First-principles data

DFT-r2SCAN run on tetragonal GdNi₂B₂C (space group I4/mmm) finished: bulk modulus = 190 GPa
r²SCAN+rVV10 run on monoclinic TeO₂ (space group P2₁/c) finished: bulk modulus = 36 GPa; vs measured: TeO2 (tetragonal, P41212): bulk modulus 43.22 GPa (298 K, isothermal, Hill average from single-crystal constants, ultrasonic pulse)
r²SCAN+rVV10 run on CdInCl3 (space group Pnma) finished: bulk modulus = 24 GPa
r²SCAN+rVV10 run on orthorhombic RbAuTe (space group Pmma) finished: bulk modulus = 19 GPa